Calculations on Cl on the Sc site at the Σ5 (310)[001] symmetric tilt grain boundary of L1_2 Al₃Sc (number of solute atoms per unit GB area = 0.95 nm⁻²) with RPBE (remark: not checked against measurements) yield a segregation energy from the same sort of site in bulk Al3Sc (negative if bound) (most stable site) of -1.52 eV.